Calculations on the reaction NiI* → Ni* + I* on Ni/Si-terminated NiSi(010) (axes b < a < c) with rev-vdW-DF2 yield a Ni-I bond length in the transition state (breaking bond) of 3.41 Å, a TS imaginary mode frequency with a frozen slab (absolute value) of 25 1/cm, a total net Bader charge of the adsorbed species in the TS geometry of -0.71 e and a change in forward activation energy on including zero-point energy of -0.01 eV.